Relaxed structures from a DFT study of an O vacancy near the interface of amorphous ZrO2 on amorphous SiO2

They can include metastable forms and reference structures, such as a clean host or a free molecule. Learned potentials proposed many of the starting structures, and made any amorphous part.

A periodic cell (O299Si70Zr80, charge +1, net moment 1 μB), relaxed in HSE06:
449
Lattice="11 11 0 -11 11 0 0 0 24.5741" pbc="T T T"
Zr -2.999 7.412 0.107
O -3.952 14.726 0.1
O 6.999 14.753 0.065
Si -2.994 13.412 0.216
Si 7.928 13.419 0.183
Zr -2.985 18.408 0.167
Zr 3.25 10.779 0.279
Zr -7.79 10.645 0.366
O 0.722 8.712 0.463
O 1.214 20.296 0.545
O 1.12 3.337 0.566
O 1.187 14.331 0.586
Zr -6.674 7.549 0.939
Zr 4.31 7.62 0.918
O 6.93 12.316 0.896
O -3.954 12.296 0.961
O -1.764 2.864 1.07
Zr -0.443 4.699 1.149
O -1.703 13.856 1.127
O -4.793 8.018 1.232
O 6.222 8.047 1.226
Zr -0.378 15.676 1.215
Zr -0.235 10.324 1.284
O 1.555 11.288 1.319
O -1.989 8.766 1.395
O -1.908 19.835 1.354
Zr -0.285 21.503 1.4
O -2.316 5.914 1.506
Zr -3.723 10.15 1.521
Zr 7.199 10.138 1.466
O -2.287 17.024 1.656
O 3.375 9.284 1.934
O -7.08 11.876 1.946
O 3.944 11.881 1.924
O -7.571 9.271 1.985
O -1.941 11.18 2.025
O 8.892 11.237 1.952
Zr -8.816 13.112 2.103
Zr 2.218 13.146 2.123
O 0.639 5.865 2.332
O 0.651 16.935 2.327
O 0.167 1.246 2.478
O 3.456 6.715 2.516
O 4.165 14.365 2.533
O 3.421 17.699 2.538
O -6.891 14.397 2.591
Zr 5.644 12.964 2.738
Zr -5.365 12.995 2.758
O 0.202 20.114 2.921
O 0.195 9.089 2.962
O -5.145 10.84 2.976
O 5.831 10.802 2.956
O 0.212 12.627 3.034
O 7.394 13.991 3.005
Zr -1.745 1.935 3.091
O -3.635 14.046 3.057
O -1.221 4.152 3.218
Zr -3.151 4.998 3.183
Zr -1.731 12.933 3.164
Zr 1.661 7.648 3.295
O -3.459 9.141 3.315
O 7.552 9.117 3.268
O -1.167 15.182 3.272
Zr -3.105 16.021 3.303
Zr 1.691 18.694 3.337
Zr -1.667 8.261 3.423
Zr -1.663 19.23 3.365
O 1.381 3.357 3.505
O 1.675 14.605 3.468
Zr -7.258 10.504 3.606
Zr 3.704 10.473 3.563
O -5.075 5.452 3.667
Zr 3.924 16.029 3.729
O -5.019 16.535 3.729
Zr 4.021 5.116 3.757
O -8.559 11.99 3.955
O 2.544 12.042 3.986
O -2.687 6.639 4.333
Zr 0.363 4.985 4.38
O -2.783 11.607 4.424
O 8.229 11.611 4.372
Zr 0.396 16.052 4.405
O -2.639 17.679 4.447
O -0.08 7.114 4.466
O -0.059 18.159 4.463
O 2.201 5.965 4.626
O -8.255 8.827 4.589
O 2.723 8.783 4.557
O -5.729 12.706 4.668
O 5.337 12.706 4.673
O 2.204 17.035 4.697
Zr -4.265 10.087 4.912
Zr 6.726 10.07 4.864
O -0.928 2.337 5.139
Zr 1.135 13.038 5.067
Zr 1.207 2.029 5.188
O 4.727 10.157 5.241
O -1.752 9.059 5.335
O -6.257 10.176 5.29
O -1.002 13.375 5.268
O -1.737 20.108 5.281
O 3.874 3.889 5.403
O 3.874 14.888 5.412
O -3.383 4.4 5.477
O -4.81 8.167 5.531
O 6.187 8.166 5.536
O -3.358 15.441 5.538
Zr -4.453 6.206 5.731
O 4.484 6.302 5.68
O -10.67 11.178 5.724
O 0.292 11.199 5.709
O 4.499 17.296 5.675
Zr -4.444 17.227 5.848
O 1.284 3.936 5.919
O 1.263 14.919 5.896
O -0.837 5.303 6.056
Zr 9.245 11.341 6.093
O -0.814 16.353 6.096
Zr 4.152 8.392 6.24
Zr -1.778 11.409 6.162
Zr -1.157 7.322 6.291
Zr -6.826 8.378 6.255
Zr -1.179 18.363 6.275
Zr 4.47 13.191 6.425
Zr -6.501 13.233 6.467
Zr -1.949 3.633 6.604
Zr 2.777 5.173 6.697
O 7.329 10.658 6.713
O -8.519 12.647 6.749
O 2.433 12.641 6.71
Zr -1.908 14.67 6.678
Zr 2.781 16.171 6.703
O -3.665 10.679 6.764
O -2.934 6.754 7.122
O 0.472 8.078 7.209
Zr 0.893 10.122 7.241
O 8.442 12.818 7.193
O -2.913 17.803 7.187
O 0.485 19.056 7.205
O -2.594 12.868 7.268
Zr 0.904 21.089 7.266
O -8.159 9.711 7.435
O 2.827 9.711 7.418
O 3.178 7.028 7.575
O 4.908 11.542 7.618
O -6.08 11.569 7.649
O 3.192 18.021 7.581
O -5.038 13.892 7.707
O 5.956 13.852 7.674
O 9.871 10.321 7.805
O -1.121 10.361 7.829
O 3.46 3.692 8.04
O -5.877 8.734 8.006
O 5.111 8.736 7.99
O 3.458 14.675 8.032
O 0.091 3.019 8.125
O 1.256 5.532 8.114
O 1.281 16.511 8.137
O -5.166 5.744 8.216
O 0.069 14.043 8.156
O -5.133 16.767 8.186
Zr -4.196 11.973 8.35
Zr 6.805 11.952 8.29
O -2.152 4.253 8.509
Zr 1.866 13.24 8.638
O -2.149 15.263 8.597
Zr 1.871 2.237 8.691
O -10.013 11.407 8.777
O 0.998 11.407 8.78
Zr 1.67 7.425 8.907
Zr 1.683 18.409 8.912
Zr -3.191 6.023 9.044
Zr -6.952 10.341 9.081
Zr 4.032 10.352 9.068
Zr -3.168 17.045 9.099
Zr -0.152 4.619 9.329
O -1.192 6.486 9.38
Zr 4.91 7.365 9.442
Zr -5.851 15 9.382
Zr 5.145 14.977 9.357
Zr -0.133 15.63 9.386
O -1.17 17.497 9.408
Zr -6.083 7.35 9.452
O 3.396 12.293 9.642
O 0.426 8.916 9.737
O -4.893 10.437 9.716
O 6.095 10.441 9.694
O 8.445 12.085 9.711
O -7.599 12.281 9.66
O 0.436 19.917 9.726
O -7.793 8.498 9.767
O 3.199 8.505 9.758
Zr -0.836 10.766 9.83
Zr 10.146 10.765 9.801
O -2.544 12.102 9.762
O -4.049 7.584 9.921
O 6.939 7.605 9.924
O 3.828 5.778 10.066
O 3.806 16.779 10.066
O -4.994 13.208 10.176
O 6.003 13.194 10.158
O -4.068 4.591 10.28
O -4.087 15.619 10.313
O 1.412 3.542 10.417
O 1.424 14.542 10.444
O 1.1 6.26 10.608
O 1.104 17.258 10.619
Zr -2.988 13.882 10.721
Zr 7.994 13.856 10.7
O -1.916 9.267 10.784
O 9.084 9.272 10.778
O -1.155 3.706 10.98
O -1.136 14.708 11.033
Zr -0.582 7.642 11.053
Zr -3.924 9.348 11.129
Zr 7.067 9.363 11.113
Zr -0.567 18.658 11.063
O -0.13 0.948 11.158
O -0.105 11.938 11.188
O -6.983 14.635 11.156
O 4.035 14.638 11.152
O -5.868 8.322 11.436
O 5.122 8.332 11.424
O -7.088 10.574 11.425
O 3.894 10.577 11.422
Zr 2.62 5.069 11.601
Zr -6.78 12.661 11.575
Zr 4.214 12.663 11.56
Zr 2.632 16.069 11.598
Zr 0.251 2.624 12.042
O -2.042 17.629 12.034
O -2.041 6.64 12.063
Zr 0.279 13.617 12.072
O -3.644 10.863 12.32
O 7.356 10.875 12.302
Si -6.8 9.291 12.361
Si 4.193 9.295 12.356
O -8.622 12.896 12.502
O 2.398 12.909 12.534
O -3.066 13.383 12.587
O 7.931 13.387 12.575
O 0.385 7.824 12.732
O 0.397 18.774 12.747
O 5.49 12.58 13.039
O 1.005 4.341 13.149
O 7.27 8.194 13.126
O -5.505 12.576 13.053
O 3.486 5.877 13.191
O -3.738 8.201 13.16
O -8.06 8.687 13.17
O 2.953 8.677 13.188
Si -3.949 12.165 13.214
Si 7.043 12.172 13.2
O 0.982 15.34 13.204
O 3.495 16.904 13.176
Si -2.603 7.054 13.494
Si -2.608 18.033 13.467
O -5.778 9.731 13.575
O 5.227 9.73 13.562
O 0.3 1.864 13.895
O 0.326 12.854 13.928
Si -9.162 12.421 13.987
Si 1.864 12.415 14.017
O 2.021 10.846 14.147
O -9.009 10.853 14.133
O -3.285 5.87 14.345
Si 0.074 7.595 14.288
Si -4.828 8.668 14.324
Si 6.176 8.651 14.289
O -3.295 16.843 14.309
Si 0.068 18.576 14.305
O -1.363 4.17 14.442
O -1.536 18.776 14.435
O 5.37 7.294 14.548
O -1.526 7.799 14.454
Si -8.691 9.348 14.525
Si 2.327 9.34 14.544
Si 0.233 4.569 14.601
Si 4.334 6.03 14.554
O -5.642 7.317 14.608
O -1.367 15.173 14.578
Si 4.319 17.054 14.553
O -3.534 11.89 14.748
O 7.455 11.889 14.732
Si 0.234 15.566 14.665
O -5.944 15.595 14.798
O 5.064 15.629 14.78
O 0.437 6.144 14.854
O 0.426 17.143 14.921
O 0.976 8.659 15.084
O 2.785 13.134 15.107
O -8.248 13.165 15.068
O 0.96 19.668 15.075
Si -2.599 4.772 15.324
O 7.053 9.355 15.448
Si -2.637 15.808 15.377
O -3.944 9.378 15.478
O -7.624 9.306 15.732
O 3.377 9.301 15.769
O -3.786 3.829 15.926
O 3.53 6.319 15.949
Si -3.31 10.836 15.931
Si 7.619 10.829 15.918
O 3.45 17.297 15.918
O 0.678 3.867 15.983
O -3.801 14.82 15.957
O 0.715 14.863 16.038
Si 5.6 14.936 16.146
Si -5.422 14.881 16.163
O -1.76 10.9 16.427
O -6.097 13.428 16.447
O 4.957 13.479 16.444
O 9.14 10.896 16.485
O -1.875 5.449 16.594
Si -7.655 12.994 16.559
Si 3.424 12.996 16.581
O -2.03 16.618 16.638
O 0.237 1.447 17.036
O -7.98 11.509 17.072
O 3.203 11.51 17.136
O 0.338 12.412 17.056
Si -7.655 9.949 17.211
O 6.704 11.242 17.175
Si 0.847 2.95 17.295
Si 3.354 9.926 17.256
O -4.112 11.261 17.256
Si 0.924 13.924 17.329
Si 4.292 6.217 17.386
O -5.963 15.77 17.422
O 5.051 15.85 17.388
Si 4.146 17.206 17.386
O 2.448 2.913 17.55
O 5.53 7.243 17.581
Si -0.972 11.643 17.642
O 2.525 13.905 17.575
O -5.794 7.388 17.698
Si 9.95 11.675 17.658
O -6.231 9.911 17.88
O 4.742 9.69 17.987
Si -2.137 5.732 18.152
O -8.622 9.073 18.16
O 2.311 9.128 18.197
Si -2.035 16.752 18.237
O -3.489 6.53 18.313
Si 6.132 10.347 18.37
Si -4.824 10.387 18.39
O -1.818 12.79 18.443
O 9.085 12.829 18.428
O 3.225 6.593 18.537
O 3.016 17.459 18.523
O 0.106 3.482 18.644
O -0.924 6.61 18.716
O 7.05 9.065 18.732
O 0.208 14.427 18.698
O -0.701 17.507 18.74
Si -4.616 7.518 18.797
Si 6.495 7.545 18.841
O -4.031 9.026 18.772
O -0.627 10.559 18.797
O 10.336 10.619 18.824
O -3.251 17.599 18.779
O -2.233 15.31 18.915
O -2.333 4.361 18.97
Si 2.578 7.911 19.246
Si 2.602 18.877 19.234
Si -1.362 3.119 19.251
Si -1.276 14.082 19.266
O -5.005 11.292 19.694
O 5.954 11.277 19.656
O 1.191 7.484 19.867
O 1.242 18.657 20.025
Si -0.362 7.234 20.078
Si -0.295 18.249 20.109
O -5.087 7.087 20.292
O 5.798 7.228 20.265
Si -1.101 10.229 20.311
Si 9.849 10.215 20.315
O -7.32 8.362 20.357
O -1.128 19.607 20.418
O 3.517 8.413 20.486
O -1.079 8.63 20.476
O -2.582 10.769 20.647
O 8.367 10.748 20.658
O -1.381 2.864 20.865
Si -3.98 11.53 20.895
Si 6.961 11.501 20.878
O -1.32 13.885 20.889
O -3.777 13.114 21.026
O 7.153 13.083 21.024
O -0.581 6.184 21.299
Si -6.265 7.568 21.296
Si 4.635 7.585 21.318
O -0.087 10.963 21.347
O 10.84 10.918 21.392
O -0.49 17.222 21.357
Si -2.686 2.85 21.833
O 3.908 6.266 21.916
Si -2.627 13.876 21.853
O 3.92 17.328 21.951
O -3.214 4.33 22.193
O 6.233 10.944 22.199
O -4.684 11.018 22.243
O -3.176 15.347 22.224
O -5.584 8.545 22.416
O 5.333 8.478 22.503
O 1.045 1.942 22.684
O 1.003 7.562 22.74
Si -0.374 6.649 22.836
Si -10.48 11.394 22.758
Si 0.419 11.376 22.812
O 0.99 12.908 22.823
O 5.187 15.245 22.831
O -9.168 10.33 22.95
O -5.776 15.245 22.889
Si -0.401 17.652 22.91
O 2.581 15.133 22.997
O 0.947 18.596 22.998
O 2.65 4.07 23.06
Si 3.891 5.145 23.097
O 1.708 10.32 23.141
Si 3.868 16.153 23.081
Si 6.062 9.736 23.22
Si -4.942 9.794 23.226
Si -4.333 4.657 23.322
O -1.61 7.535 23.323
O -2.443 13.097 23.282
O 8.492 13.067 23.26
O -1.645 18.543 23.333
Si -4.291 15.644 23.367
O -4.24 6.193 23.727
Si 1.564 8.71 23.69
Si 1.697 19.808 23.664
Si 1.895 2.823 23.76
Si 1.953 13.839 23.752
O -4.198 17.17 23.8
O -0.255 5.44 23.912
O -7.742 8.565 24.014
O -3.583 9.412 24.037
O 7.448 9.387 23.989
O -0.584 11.06 24.009
O -0.319 16.432 23.978
O 3.133 8.639 24.082
O 10.662 11.202 24.094
O 3.057 12.833 24.387
O 3.94 5.94 24.496
O -5.848 10.342 24.474
O 5.207 10.267 24.513
O -8.185 12.7 24.519
O 3.941 16.872 24.522

A periodic cell (O299Si70Zr80), relaxed in HSE06:
449
Lattice="11 11 0 -11 11 0 0 0 24.5741" pbc="T T T"
Zr -2.979 7.385 0.11
O -3.984 14.675 0.092
O 7.008 14.681 0.073
Si -2.999 13.383 0.214
Si 7.976 13.372 0.189
Zr -3.023 18.353 0.163
Zr 3.244 10.766 0.275
O 0.709 8.695 0.44
Zr -7.85 10.661 0.374
O 1.25 20.3 0.541
O 1.134 3.3 0.56
O 1.187 14.31 0.579
Zr -6.653 7.57 0.911
Zr 4.298 7.604 0.917
O 7.029 12.248 0.934
O -3.945 12.262 0.966
O -1.725 2.823 1.077
O -1.698 13.824 1.11
Zr -0.411 4.673 1.155
O -4.756 7.982 1.248
O 6.199 8.022 1.247
Zr -0.407 15.674 1.192
Zr -0.241 10.306 1.265
O 1.541 11.284 1.312
O -1.989 8.736 1.408
O -2.029 19.68 1.417
O -2.299 5.86 1.466
Zr -3.747 10.114 1.516
Zr 7.282 10.094 1.509
O -2.307 16.835 1.52
Zr -0.031 21.652 1.484
O 3.343 9.262 1.935
O -7.037 11.88 1.923
O 3.938 11.869 1.917
O -7.569 9.219 1.98
O -1.93 11.155 2.029
O 9.033 11.152 2.03
Zr -8.792 13.084 2.085
Zr 2.219 13.143 2.115
O 0.644 5.875 2.328
O 0.629 16.937 2.314
O 3.453 6.699 2.519
O 4.186 14.343 2.526
O 3.436 17.677 2.505
O -6.818 14.405 2.592
O 0.202 1.38 2.686
Zr 5.657 12.935 2.742
Zr -5.347 12.981 2.752
O 0.241 20.136 2.908
O 0.21 9.093 2.955
O -5.158 10.824 2.981
O 5.82 10.792 2.954
O 0.229 12.645 3.043
O -3.608 14.037 3.035
O 7.386 13.998 2.99
Zr -1.757 1.918 3.115
Zr -3.142 4.992 3.149
O -1.214 4.156 3.219
Zr -1.722 12.921 3.15
Zr -3.095 16.005 3.249
Zr 1.666 7.646 3.291
O -3.453 9.162 3.337
O 7.552 9.162 3.349
O -1.157 15.171 3.269
Zr 1.724 18.694 3.3
Zr -1.657 8.29 3.445
Zr -1.632 19.318 3.409
O 1.46 3.431 3.504
O 1.708 14.62 3.456
O -5.07 5.46 3.643
Zr -7.28 10.495 3.561
Zr 3.689 10.462 3.554
Zr 4.021 5.097 3.75
Zr 3.926 16.016 3.702
O -5.008 16.539 3.709
O 2.553 12.045 3.986
O -8.459 12.051 3.992
O -2.694 6.649 4.297
Zr 0.375 4.991 4.373
O -2.774 11.612 4.422
O 8.195 11.636 4.404
Zr 0.401 16.07 4.377
O -2.622 17.697 4.369
O -0.08 7.121 4.47
O -0.037 18.183 4.463
O 2.206 5.979 4.644
O -8.266 8.815 4.587
O 2.722 8.777 4.562
O -5.633 12.717 4.692
O 5.373 12.694 4.687
O 2.221 17.034 4.671
Zr -4.296 10.133 4.905
Zr 6.683 10.134 4.892
Zr 1.201 2.048 5.126
Zr 1.14 13.05 5.06
O -0.956 2.356 5.164
O -6.292 10.194 5.276
O 4.685 10.179 5.256
O -0.999 13.374 5.268
O -1.688 20.136 5.333
O 3.874 3.887 5.405
O -1.721 9.065 5.358
O 3.892 14.894 5.408
O -3.395 4.411 5.462
O -4.813 8.204 5.521
O 6.176 8.203 5.533
O -3.351 15.456 5.511
Zr -4.444 6.238 5.665
O 4.506 6.302 5.674
O -10.677 11.2 5.692
O 0.299 11.21 5.713
O 4.514 17.31 5.669
Zr -4.429 17.259 5.766
O 1.275 3.932 5.926
O 1.268 14.931 5.88
O -0.839 5.308 6.056
Zr 9.243 11.365 6.113
O -0.807 16.36 6.073
Zr -6.824 8.392 6.245
Zr 4.149 8.391 6.239
Zr -1.777 11.419 6.161
Zr -1.148 7.32 6.303
Zr -1.149 18.365 6.281
Zr -6.503 13.216 6.439
Zr 4.479 13.201 6.426
Zr -1.968 3.651 6.59
Zr -1.916 14.682 6.647
Zr 2.774 5.172 6.689
O 7.333 10.668 6.744
O -8.536 12.65 6.731
O 2.444 12.655 6.708
Zr 2.786 16.18 6.687
O -3.669 10.696 6.762
O -2.946 6.749 7.106
O 0.476 8.08 7.222
Zr -10.078 10.123 7.228
Zr 0.892 10.125 7.24
O 8.432 12.837 7.216
O -2.912 17.8 7.15
O 0.492 19.085 7.221
O -2.593 12.882 7.266
O -8.152 9.716 7.427
O 2.825 9.713 7.423
O 3.176 7.029 7.567
O -6.082 11.569 7.647
O 4.912 11.553 7.626
O 3.19 18.029 7.57
O -5.05 13.891 7.699
O 5.954 13.865 7.688
O -1.119 10.373 7.834
O 9.899 10.356 7.813
O 3.455 3.697 8.042
O -5.877 8.74 8.007
O 5.108 8.742 7.994
O 3.458 14.69 8.033
O 1.255 5.536 8.117
O 1.276 16.526 8.122
O 0.09 3.014 8.157
O 0.085 14.045 8.158
O -5.147 16.771 8.215
O -5.185 5.75 8.26
Zr -4.198 11.986 8.343
Zr 6.808 11.965 8.31
O -2.147 4.267 8.507
Zr 1.875 13.245 8.633
O -2.134 15.28 8.569
Zr 1.879 2.244 8.665
O -9.977 11.395 8.775
O 1.008 11.409 8.782
Zr 1.677 7.427 8.911
Zr 1.684 18.421 8.909
Zr -3.2 6.023 9.034
Zr -6.959 10.352 9.076
Zr 4.031 10.356 9.066
Zr -3.176 17.045 9.069
Zr -0.152 4.625 9.332
O -1.2 6.497 9.378
Zr 4.917 7.37 9.444
Zr -5.851 15.004 9.368
Zr 5.145 14.989 9.364
Zr -0.13 15.638 9.373
O -1.175 17.508 9.397
Zr -6.081 7.361 9.453
O 3.402 12.301 9.649
O 0.427 8.921 9.744
O -4.895 10.446 9.718
O 6.094 10.443 9.701
O 8.448 12.082 9.73
O -7.591 12.297 9.66
O -7.796 8.509 9.765
O 3.202 8.511 9.762
Zr -0.831 10.771 9.83
Zr 10.175 10.755 9.807
O -2.543 12.104 9.761
O 0.436 19.916 9.759
O -4.045 7.592 9.924
O 6.948 7.608 9.92
O 3.812 5.795 10.067
O 3.791 16.797 10.078
O -4.989 13.213 10.174
O 6.004 13.197 10.172
O -4.058 4.588 10.286
O -4.072 15.615 10.3
O 1.421 3.556 10.426
O 1.427 14.553 10.449
O 1.091 6.267 10.61
O 1.094 17.255 10.609
Zr -2.987 13.882 10.723
Zr 8 13.854 10.709
O -1.917 9.277 10.785
O 9.09 9.275 10.789
O -1.152 3.71 10.987
O -1.135 14.712 11.023
Zr -0.587 7.646 11.05
Zr -3.926 9.358 11.122
Zr 7.075 9.366 11.109
Zr -0.573 18.646 11.064
O -0.109 0.953 11.155
O -0.105 11.947 11.19
O -6.972 14.649 11.157
O 4.036 14.648 11.161
O -5.868 8.332 11.44
O 5.129 8.336 11.43
O -7.09 10.585 11.427
O 3.896 10.583 11.43
Zr 2.621 5.076 11.594
Zr -6.777 12.673 11.568
Zr 4.22 12.67 11.561
Zr 2.628 16.08 11.594
Zr 0.263 2.633 12.033
O -2.054 17.622 12.034
O -2.043 6.648 12.074
Zr 0.281 13.627 12.067
O -3.647 10.862 12.333
O 7.348 10.87 12.316
Si -6.804 9.302 12.36
Si 4.196 9.299 12.359
O -8.613 12.902 12.508
O 2.4 12.915 12.536
O -3.064 13.384 12.592
O 7.93 13.383 12.585
O 0.38 7.832 12.732
O 0.4 18.728 12.752
O 7.268 8.195 13.133
O -5.505 12.584 13.053
O 5.487 12.582 13.051
O 1.004 4.349 13.15
O 3.484 5.878 13.196
O -3.744 8.209 13.168
O -8.069 8.696 13.163
O 2.953 8.679 13.188
Si -3.953 12.17 13.218
Si 7.04 12.17 13.209
O 0.967 15.339 13.22
O 3.486 16.911 13.183
Si -2.606 7.066 13.502
Si -2.616 18.027 13.467
O -5.79 9.738 13.583
O 5.221 9.731 13.575
O 0.302 1.876 13.891
O 0.322 12.851 13.924
Si -9.164 12.424 13.986
Si 1.86 12.417 14.014
O 2.023 10.848 14.149
O -9.032 10.853 14.132
Si 0.07 7.601 14.288
Si -4.835 8.677 14.328
Si 6.175 8.65 14.294
O -3.306 16.836 14.307
Si 0.064 18.554 14.31
O -1.367 4.171 14.439
O -3.284 5.881 14.357
O -1.54 18.762 14.435
O -1.529 7.812 14.461
Si -8.706 9.349 14.517
Si 2.326 9.341 14.543
Si 0.229 4.572 14.597
Si 4.331 6.031 14.559
O -5.649 7.325 14.616
O 5.37 7.292 14.554
O -1.379 15.168 14.598
Si 4.313 17.061 14.556
O 7.456 11.887 14.742
Si 0.224 15.556 14.682
O -3.549 11.901 14.76
O -5.952 15.593 14.809
O 5.065 15.637 14.779
O 0.426 6.147 14.854
O 0.417 17.132 14.953
O 0.977 8.66 15.085
O 2.776 13.134 15.112
O -8.249 13.154 15.076
O 0.95 19.66 15.068
Si -2.598 4.773 15.324
Si -2.651 15.811 15.385
O -3.955 9.389 15.486
O 7.05 9.353 15.456
O -7.64 9.308 15.726
O 3.372 9.3 15.773
O -3.787 3.83 15.923
Si -3.313 10.843 15.938
Si 7.615 10.827 15.927
O 3.447 17.296 15.925
O 0.678 3.87 15.979
O 3.531 6.322 15.956
O -3.811 14.822 15.97
O 0.699 14.844 16.055
Si 5.599 14.939 16.142
Si -5.432 14.879 16.173
O -1.757 10.905 16.416
O 4.954 13.482 16.437
O 9.134 10.887 16.503
O -6.103 13.423 16.458
O -1.866 5.434 16.6
Si -7.661 12.987 16.568
Si 3.423 12.997 16.58
O -2.053 16.638 16.639
O 0.229 1.449 17.032
O -7.985 11.504 17.088
O 3.217 11.51 17.139
O 0.343 12.391 17.081
Si -7.65 9.944 17.207
O 6.695 11.243 17.182
Si 0.84 2.951 17.291
Si 3.355 9.925 17.259
O -4.089 11.266 17.282
Si 0.921 13.908 17.345
Si 4.295 6.22 17.39
O -5.976 15.764 17.433
O 5.051 15.846 17.389
Si 4.143 17.2 17.391
O 2.44 2.911 17.553
O 5.547 7.23 17.577
Si -0.982 11.634 17.649
O 2.524 13.899 17.581
O -5.803 7.384 17.71
Si 9.949 11.674 17.666
O -6.209 9.909 17.837
O 4.742 9.677 17.989
Si -2.139 5.725 18.154
O -8.599 9.065 18.17
O 2.308 9.138 18.206
Si -2.032 16.759 18.238
O -3.496 6.519 18.292
Si 6.128 10.343 18.375
Si -4.818 10.376 18.395
O -1.824 12.789 18.442
O 9.08 12.83 18.428
O 3.234 6.608 18.541
O 3.015 17.445 18.531
O 0.098 3.485 18.638
O -0.933 6.609 18.721
O 7.054 9.064 18.724
O 0.209 14.41 18.717
O -0.692 17.512 18.728
Si -4.614 7.507 18.798
Si 6.501 7.545 18.844
O -4.025 9.013 18.768
O -0.672 10.539 18.802
O 10.351 10.632 18.839
O -3.24 17.603 18.806
O -2.226 15.312 18.903
O -2.34 4.359 18.979
Si 2.616 18.867 19.244
Si -1.366 3.118 19.253
Si 2.578 7.92 19.254
Si -1.284 14.078 19.27
O -5.027 11.249 19.717
O 5.943 11.265 19.667
O 1.187 7.483 19.859
O 1.251 18.657 20.026
Si -0.362 7.223 20.085
Si -0.287 18.248 20.103
O -5.07 7.074 20.295
O 5.791 7.238 20.26
Si -1.126 10.212 20.323
Si 9.85 10.214 20.324
O -7.302 8.343 20.365
O -1.119 19.605 20.412
O 3.51 8.418 20.498
O -1.084 8.613 20.492
O 8.358 10.731 20.639
O -2.61 10.736 20.68
O -1.374 2.856 20.864
Si -4.012 11.494 20.93
Si 6.959 11.487 20.884
O -1.352 13.879 20.889
O -3.805 13.079 21.035
O 7.162 13.069 21.028
O -0.567 6.159 21.295
Si -6.248 7.545 21.307
Si 4.635 7.588 21.324
O -0.102 10.962 21.336
O -0.486 17.212 21.339
O 10.806 10.919 21.426
Si -2.673 2.83 21.839
O 3.914 6.263 21.91
Si -2.658 13.856 21.855
O 3.939 17.293 21.939
O -3.207 4.303 22.213
O 6.251 10.934 22.213
O -3.219 15.322 22.226
O -4.725 10.992 22.278
O -5.565 8.506 22.436
O 5.339 8.476 22.505
O 1.048 1.935 22.681
O 1.015 7.539 22.727
Si -0.355 6.617 22.836
Si -10.491 11.396 22.784
Si 0.414 11.368 22.802
O 0.99 12.897 22.81
O -9.181 10.329 22.938
O -5.822 15.207 22.89
O 5.192 15.214 22.854
Si -0.409 17.634 22.898
O 2.608 4.089 23.03
O 2.588 15.117 22.995
O 0.906 18.62 22.985
Si 3.865 5.139 23.091
O 1.698 10.306 23.124
Si 3.877 16.134 23.088
Si 6.065 9.729 23.239
Si -4.326 4.615 23.349
O -1.595 7.499 23.318
Si -4.943 9.758 23.269
O 8.522 13.035 23.256
O -2.453 13.073 23.276
O -1.691 18.471 23.319
Si -4.338 15.607 23.374
Si 1.697 19.806 23.65
Si 1.917 2.812 23.746
Si 1.562 8.697 23.676
Si 1.951 13.825 23.748
O -4.231 6.147 23.761
O -4.282 17.132 23.808
O -0.226 5.41 23.912
O -0.273 16.407 23.946
O -7.745 8.548 23.975
O -3.552 9.381 24.027
O 7.443 9.361 24.011
O -0.592 11.052 23.994
O 3.128 8.632 24.074
O 10.685 11.224 24.142
O 3.057 12.816 24.373
O 3.899 5.931 24.491
O 5.188 10.267 24.505
O -8.098 12.729 24.466
O 3.947 16.873 24.515
O -5.811 10.24 24.567
